Simulation summary

* Cu2BeO3 [I-4m2], bands: r2scan: r2SCAN width of the frontier d band 1.46 eV, strongest hopping in the frontier d bands 0.159 eV, dimensions in which the strong hoppings join the ions 2, spread of the frontier d orbitals' levels 0.00 eV
* Cu1 F4 H2 [P21/c]: PBEsol width of the frontier d band 1.40 eV, strongest hopping in the frontier d bands 0.188 eV, dimensions in which the strong hoppings join the ions 2, spread of the frontier d orbitals' levels 0.38 eV
* KCuAlF6 [P4mm], bands: r2scan: r2SCAN width of the frontier d band 2.07 eV, strongest hopping in the frontier d bands 0.242 eV, dimensions in which the strong hoppings join the ions 2, spread of the frontier d orbitals' levels 0.65 eV
* beta-K2AgF4: PBEsol width of the frontier d band 0.14 eV, strongest hopping in the frontier d bands 0.013 eV, dimensions in which the strong hoppings join the ions 2, spread of the frontier d orbitals' levels 0.00 eV